Calculated properties

According to rMS-RPBEl, rhombohedral YAgSeTe (R3̄m, No. 166) has an E_f of -1.1 eV per atom. According to WC, orthorhombic Li₂SnO₃ (Cmmm, No. 65) has a ΘD (elastic) of 413.0 K.